Simulation summary

## CrAl (P4/nmm), (110) surface, 12.6 Å film
DFT (PBEsol) results
calculated band-gap energy: 0.0 eV